Within DFT (r2SCAN), CsK₂AlO₃ (C2/m, no. 12) is found to have an electron effective mass of 0.44 m_0.
Ba2PdCl6 (P21/c) was studied in r2SCAN+rVV10, where its electron effective mass equals 11.00 m_0.
Within r2SCAN+rVV10, Hg(PF₆)I (P1, no. 1) is found to have an electron effective mass of 0.48 m_0.
CaO₃ (Aea2, no. 41) was studied in DFT (r2SCAN), where its electron effective mass equals 1.50 m_0.
uranium(VI) oxide (P2₁2₁2₁, no. 19) was studied in DFT (r2SCAN), where its electron effective mass equals 36.00 m_0.
Within DFT (r2SCAN), La₂MoO₄(SeO₃)₂ (P1̄, no. 2) is found to have an electron effective mass of 10.00 m_0.
Within r2SCAN+rVV10, BaTb₂Te₄ (Pnma, no. 62) is found to have an electron effective mass of 0.43 m_0.
CoMn2Ti3(PO4)6 (P1) was studied in r2SCAN+U, where its electron effective mass equals 41.00 m_0.
Within DFT (r2SCAN), TbErAc₂O₆ (P2₁/c, no. 14) is found to have an electron effective mass of 0.37 m_0.
Within DFT (r2SCAN), Sr₃Ga₂ZrO₈ (P3̄m1, no. 164) is found to have an electron effective mass of 0.48 m_0.
Mg2ScNbO6 (R3) was studied in DFT (r2SCAN), where its electron effective mass equals 4.00 m_0.
Within DFT (r2SCAN), Dion–Jacobson layered perovskite CsBa₂Ta₃O₁₀ is found to have an electron effective mass of 0.45 m_0.
Within DFT (r2SCAN), LiMgHgBi (F4̄3m, no. 216) is found to have an electron effective mass of 0.14 m_0.
Within DFT (r2SCAN), ZrTiRh₂Sb₂ (Pm, no. 6) is found to have an electron effective mass of 0.77 m_0.
Within DFT (r2SCAN), Na₆PdP₂ (R3̄m, no. 166) is found to have an electron effective mass of 0.50 m_0.
Within r2SCAN+rVV10, Cs₃CuBr₅ (Ibam, no. 72) is found to have an electron effective mass of 24.00 m_0.